crystal; system; method; E_def,surf [eV]; adsorbate strain energy (distortion/interaction analysis) [eV]; interaction term of the adsorption energy, with adsorbate and surface in their deformed geometries [eV]; nonlocal dispersion component of E_ads [eV]; change in zero-point energy upon adsorption [eV]; largest harmonic wavenumber of the adsorbed species [cm^-1]
ClF3 adsorbed on bare α-quartz SiO2(0001) with siloxane-bridge termination; molecularly adsorbed at 0.70 per nm²; r2SCAN+rVV10; 0.01; 0.00; -0.36; -0.17; 0.02; 739